With GLLB-SC, we obtain for SrCa2PbTe3Se [Pm] (remark: doubtful) a reciprocal of the direction-averaged inverse hole effective mass of 0.702 m0.
With HSE06, we obtain for In₂Al₃P₅ [I4̄m2] (at 1 GPa) a unit cell dimension a of 3.972 Å, a c-axis length of 28.12 Å, a crystallographic density D_x of 3.483 g cm⁻³, a mean nearest-neighbour (NN) spacing of 2.418 Å, a minimum first-shell distance around P of 2.374 Å and a maximum first-shell P–neighbour separation r_max of 2.520 Å.